DFT results

methylated amorphous SiO2 with 2.8 × 10¹⁴ Si-CH3/cm² and 1.4 × 10¹⁴ OH/cm² (SiOCH model), reaction Ru(tmm)(CO)3 → Ru(tmm)(CO)2* + CO (Ru(tmm)(CO)3 = tricarbonyl(trimethylenemethane)ruthenium) at a full inhibitor layer of 1,3-diisopropylimidazol-2-ylidene (bound by IiPr + H* → C9H17N2*; 0.7 per nm²), 1.45 nm² cell | optB88-vdW//r2SCAN+rVV10 (remark: not checked against measurements; from a constrained structure, not a true saddle; one patch of a glass that a learned potential made; the slab may have a lower form) | transition-state energy (relative to the separated reactants) 1.80 eV | activation barrier (from the adsorbed state) 2.56 eV | shift of the transition-state energy by the inhibitor (inhibited less uninhibited surface, each at its best site) 0.86 eV
clean TiN(100), reaction [C3H4F3S]* + MoCl5 → Cl* + [C3H4F3S]MoCl4 at a full inhibitor layer of CF3C2H4SH (bound by CF3C2H4SH → C3H4SF3* + ½ H2; 5.6 per nm²), 1.78 nm² cell, gas at 10 Pa | transition-state theory on r2SCAN+rVV10 (remark: not checked against measurements; from a constrained structure, not a true saddle; the final products' energy is unknown; the top may be a constrained point on the way into the layer; with estimated vibrations) | log10 of the net rate per site in s⁻¹, ignoring competing reactions (250 °C) -31.3 | log10 of the net rate per site in s⁻¹, ignoring competing reactions (400 °C) -24.8 | log10 of the net rate per site in s⁻¹, ignoring competing reactions (550 °C) -20.7
amorphous HfO2 with 6.7 OH per nm², carrying the product of Ru(tmm)(CO)3 → Ru(tmm)(CO)2* + CO, H2 adsorbed, 1.19 nm² cell | transition-state theory on HSE06-D3(BJ)//r2SCAN+rVV10 (remark: not checked against measurements; one patch of a glass that a learned potential made) | Arrhenius activation energy of molecular desorption (250 °C) 0.07 eV | log10 of the rate constant of molecular desorption in s⁻¹ (150 °C) 12.2 | log10 of the rate constant of molecular desorption in s⁻¹ (250 °C) 12.3 | log10 of the rate constant of molecular desorption in s⁻¹ (350 °C) 12.4 | log10 of the rate constant of molecular desorption in s⁻¹ (450 °C) 12.5